Simulation summary

Q: What does r²SCAN+rVV10 give for Na3Nd2DySe6 (space group C2/m)?
A: The heat of formation is -1.97 eV/atom.

Q: What does r2SCAN meta-GGA give for monoclinic Zr4Cu2In5 (space group P2/m, No. 10)?
A: The heat of formation is -0.34 eV/atom.

Task: estimate the r2SCAN meta-GGA result for cubic YAu4Bi (space group F-43m, No. 216).
Answer: heat of formation -0.43 eV/atom

Task: estimate the r2SCAN meta-GGA result for trigonal BaAl2GeSi (space group P3m1, No. 156).
Answer: heat of formation -0.41 eV/atom

Q: What does r2SCAN meta-GGA give for Sr2FeGeN (space group P21/m)?
A: The heat of formation is -0.59 eV/atom.

Task: estimate the r²SCAN+rVV10 result for tetragonal YbAtF (space group P4/nmm, No. 129).
Answer: heat of formation -2.80 eV/atom

Q: What does r2SCAN meta-GGA give for monoclinic CaSbF5 (space group C2/c, No. 15)?
A: The heat of formation is -3.16 eV/atom.

Task: estimate the r2SCAN meta-GGA result for Y2RuCu3Ga4 (space group P-4m2).
Answer: heat of formation -0.49 eV/atom

Task: estimate the r²SCAN+rVV10 result for monoclinic AlNb2Te4 (space group P21/c, No. 14).
Answer: heat of formation -0.58 eV/atom

Q: What does r2SCAN meta-GGA give for tetragonal Fe3Pd4Cu (space group P4/mmm, No. 123)?
A: The heat of formation is -0.12 eV/atom.

Q: What does r²SCAN+rVV10 give for monoclinic C6H21Cl3N2 (space group P21, No. 4)?
A: The heat of formation is -0.34 eV/atom.

Q: What does r2SCAN meta-GGA give for orthorhombic Nb2O(PO4)2 (space group Cmce, No. 64)?
A: The heat of formation is -2.57 eV/atom.